## CaAs (#189), under uniaxial strain of -1% in the [0001] direction
HSE06 results
calculated minimum vertical band gap: 1.537 eV

## Fe2Te (#63)
MACE-MPA-0 (machine-learned potential) results
remark: doubtful: it includes the strain energy of another functional's geometry
formation enthalpy: 0.00 eV per atom